Simulation summary

Within r²SCAN ΔSCF, a metal with a share of the trapped electrons at interstitial H (charge -1; with two electrons trapped on metals) in InGaZnO₄ (amorphous, low density, 4.75 g/cm³) (remark: not checked against measurements; a learned potential made the glass; some sites may ionize in a larger cell; some sites include a lasting rearrangement of the glass; most sites are probably less stable than at charge +1) is found to have a 1-sigma scatter of the In 3d core-electron binding energy shift (ΔCEBE) across 33 sites where the atom concerned is indium of 0.33 eV.